Computed values

crystal & space group & theory & shear modulus G [GPa] & Young's modulus of elasticity [GPa] \\
\hline
A15 Nb3Sb & - & DFT (r2SCAN) & 87 & 225 \\
LaHfSbO6 & P312 & DFT (r2SCAN) & 57 & 151 \\
HfTeS & P3m1 & DFT (LDA) & 23 & 56 \\
Li3H2 & R-3m & r²SCAN+rVV10 & 17 & 43 \\
MnV2O5 & Cmcm & r²SCAN+U & 65 & 173 \\
Pd2Ge & I4/mmm & DFT (r2SCAN) & 39 & 109 \\
Y6Tl2C & Fm-3m & DFT (r2SCAN) & 42 & 103 \\
chalcopyrite MgSnAs2 & I-42d & DFT (r2SCAN) & 25 & 65 \\
RbAlSiO4 & Pna2_1 & r²SCAN+rVV10 & 31 & 77 \\
ZnAlBS4 & I-4 & DFT (r2SCAN) & 36 & 93 \\
scheelite-type ZrGeO4 & - & r²SCAN+rVV10 & 100 & 262 \\
Ni5Cu2Sb & I4/mmm & r²SCAN+rVV10 & 75 & 201 \\
Ti4O & P2/c & DFT (r2SCAN) & 73 & 189 \\
CuV5O12 & C2 & r²SCAN+U & 33 & 86 \\
Mn3Ga4 & C2/m & DFT (r2SCAN) & 39 & 100 \\
UIr3 & Pm-3m & DFT (r2SCAN) & 134 & 347 \\
Cu2Ta2O7 & P-1 & r²SCAN+U & 40 & 104 \\
Li3Ni7P4 & C2/m & DFT (r2SCAN) & 61 & 161 \\
KBaPO4 & Pnma & DFT (r2SCAN) & 31 & 80 \\
Pd5Ge2 & C2/c & DFT (r2SCAN) & 24 & 69 \\
WRu2 & Cmcm & r²SCAN+rVV10 & 151 & 394 \\
ScRuB2 & Pnma & DFT (r2SCAN) & 126 & 318 \\
Hf2AsTe2 & R-3m & DFT (PBEsol) & 28 & 69 \\
LiV2N3 & C2/m & DFT (r2SCAN) & 183 & 437 \\